First-principles data

Compound & Space group & Method & States at the Fermi level per eV per atom of its element (Mn 3d) & States at the Fermi level per eV per atom of its element (In 5s) & States at the Fermi level per eV per atom of its element (In 5p) & States at the Fermi level per eV per atom of its element (C 2p) & States at the Fermi level per eV per atom of its element (As 4s) & States at the Fermi level per eV per atom of its element (As 4p) \\
\hline
AsC$_{2}$InMn$_{4}$ & P$\bar{6}$m2 & DFT-r2SCAN & 0.24 & 0.005 & 0.062 & 0.028 & 0.024 & 0.097 \\